At the r²SCAN level, a neutral Hf vacancy defect (site 2 of 3) in trigonal Hf3S5Se [P3m1] (36-atom supercell, referenced to the pure elements) (remark: doubtful: it includes the strain energy of another functional's geometry) shows an E_f of 9.84 eV.

At the GGA-PBE level, a neutral Ga-on-Al antisite defect in rhombohedral AlGaIn2O6 [R3] (40-atom supercell, referenced to the pure elements) shows an E_f of 2.91 eV.

According to LDA, neutral H in an interstitial position in rucklidgeite (Bi2PbTe4) (28-atom supercell, referenced to the pure elements) (remark: doubtful: it includes the strain energy of another functional's geometry) has an E_f of 0.73 eV.

At the r²SCAN level, a neutral Ti vacancy defect (site 1 of 2) in orthorhombic ordered Zr0.25Ti0.75Si2 [Amm2] (36-atom supercell, referenced to the pure elements) (remark: doubtful: it includes the strain energy of another functional's geometry) shows an E_f of 3.11 eV.

At the PBE+D4 level, a neutral Cu vacancy defect in L12-ordered CuAu3 (supercell size: 32 atoms, chemical potential limit: Au-rich) (remark: doubtful: it includes the strain energy of another functional's geometry) shows an E_f of 0.59 eV.

At the r²SCAN level, a neutral N-on-C antisite defect in triclinic NbTiCN [P-1] (32-atom supercell, referenced to the pure elements) shows an E_f of -1.28 eV.

At the PET-OMat-S (machine-learned potential) level, a neutral Mn vacancy defect in tetragonal MnCuSb [I-4m2] (24-atom supercell, referenced to the pure elements) (remark: doubtful) shows an E_f of -0.82 eV.

According to PET-MAD-S 1.6 (machine-learned potential), a neutral Mo-on-Te antisite defect (next to 3 Mo) in trigonal MoTiS2Te2 [P3m1] (24-atom supercell, referenced to the pure elements) (remark: doubtful: it includes the strain energy of another functional's geometry) has an E_f of 3.87 eV.

At the GGA-PBEsol level, a neutral Mg vacancy defect in tetragonal MgBa2 [I4/mcm] (supercell size: 24 atoms, chemical potential limit: Ba-rich) shows an E_f of 0.41 eV.

At the GGA-PBEsol level, neutral C in an interstitial position in tetragonal Zn2HfGe [P4/mmm] (32-atom supercell, referenced to the pure elements) (remark: doubtful) shows an E_f of 0.95 eV.

At the MACE-MPA-0+D3(BJ) (machine-learned potential) level, a neutral Hf-on-Ti antisite defect in monoclinic ordered Hf0.5Ti0.5S2 [Pc] (24-atom supercell, referenced to the pure elements) shows an E_f of -0.87 eV.

According to GGA-PBEsol, a neutral O vacancy defect (4-fold site) in tetragonal ordered Hf0.75Ti0.25O2 [I-42m] (24-atom supercell, referenced to the pure elements) has an E_f of 5.82 eV.

At the LDA level, a neutral H interstitial in LiGaSiO4 [C2/m] (28-atom cell, from the pure elements) (remark: doubtful: it includes the strain energy of another functional's geometry) shows an E_f of 1.87 eV.

According to SCAN, a neutral Zr-on-Hf antisite defect (site 3 of 3) in orthorhombic ordered Zr0.25Hf0.75O2 [Pmmm] (24-atom supercell, referenced to the pure elements) (remark: doubtful: it includes the strain energy of another functional's geometry) has an E_f of 0.32 eV.

At the MACE-MPA-0 (machine-learned potential) level, a neutral Al vacancy in wurtzite AlAs [P63mc] (72-atom cell, Al-rich) shows an E_f of 3.52 eV.

At the WC level, a neutral Ge vacancy defect (site 3 of 4) in monoclinic ordered Si0.5Ge0.5 [Cm] (biaxial ε_∥ = -2% in (11-20) ({110} in cubic indices), 32 atoms/cell, Ge-rich chemical potentials) (remark: doubtful: it includes the strain energy of another functional's geometry) shows an E_f of 1.90 eV.

According to optB86b-vdW, a neutral K interstitial in cubic ordered KI0.75Cl0.25 [Pm-3m] (32-atom supercell, referenced to the pure elements) (remark: doubtful: it includes the strain energy of another functional's geometry) has an E_f of 0.97 eV.

According to PBE+D3, neutral H in an interstitial position in hcp magnesium metal (36-atom supercell, referenced to the pure elements) (remark: doubtful: it includes the strain energy of another functional's geometry) has an E_f of 0.15 eV.

According to SevenNet-0 (machine-learned potential), a neutral Te-on-W antisite (next to 6 Te) in W2Mo2S3Te5 [Pm] (24-atom cell, from the pure elements) (remark: doubtful: it includes the strain energy of another functional's geometry) has an E_f of 1.55 eV.

At the rev-vdW-DF2 level, a neutral Se vacancy defect in monoclinic PtSSe [C2/m] (36-atom supercell, referenced to the pure elements) (remark: doubtful: it includes the strain energy of another functional's geometry) shows an E_f of 1.82 eV.

According to r2SCAN+D3(BJ), neutral O in an interstitial position in rhombohedral GaScY2N4 [R3m] (32-atom supercell, referenced to the pure elements) (remark: doubtful: it includes the strain energy of another functional's geometry) has an E_f of -0.04 eV.

At the r²SCAN level, a neutral In-on-Sb antisite defect (next to 3 Ga and 1 In) in monoclinic Ga2In3As3Sb2 [Cm] (30-atom supercell, referenced to the pure elements) shows an E_f of 1.65 eV.

According to PET-OMAD-S (machine-learned potential), a neutral Hf vacancy in rock-salt HfN [Fm-3m] (54-atom cell, Hf-rich) has an E_f of 2.03 eV.

At the PBE+D3(BJ) level, a neutral Mo vacancy defect in hexagonal MoNbSe4 [P-6m2] (24-atom supercell, referenced to the pure elements) shows an E_f of 4.97 eV.

According to GGA-PBEsol, a neutral Fe vacancy defect in monoclinic FeRuS4 [P2/m] (+1.5% biaxial strain in the (010) plane of the ordered structure, 24-atom supercell, referenced to the pure elements) has an E_f of 3.02 eV.

According to LDA, a neutral Te-on-Se antisite in a sheet of Sb2SeTe2 (35-atom cell, from the pure elements) has an E_f of 0.12 eV.

At the LDA level, a neutral Ni vacancy (9-fold site) in Ni2Al5 [P63/mmc] (28-atom cell, Al-rich) (remark: doubtful: it includes the strain energy of another functional's geometry) shows an E_f of 0.77 eV.

At the PET-OMat-S (machine-learned potential) level, a neutral Te vacancy defect (next to 4 Cd and 2 Sn) in tetragonal Sn3CdPb2Te6 [P4/mmm] (24-atom supercell, referenced to the pure elements) shows an E_f of 1.78 eV.

At the MACE-MPA-0 (machine-learned potential) level, a neutral Hf vacancy defect (8-fold site) in tetragonal SnHf2SiO8 [I-4m2] (24-atom supercell, referenced to the pure elements) shows an E_f of 17.16 eV.

At the r²SCAN level, a neutral C vacancy defect in rhombohedral VTiC2 [R-3m] (28-atom supercell, referenced to the pure elements) shows an E_f of 0.23 eV.

At the rVV10 level, a neutral Hg vacancy defect in rhombohedral CdHgSeTe [R3m] (28-atom supercell, referenced to the pure elements) (remark: doubtful: it includes the strain energy of another functional's geometry) shows an E_f of 1.79 eV.

At the GGA-PBEsol level, a neutral W vacancy defect in a sheet of WSSe (36-atom supercell, referenced to the pure elements) shows an E_f of 6.21 eV.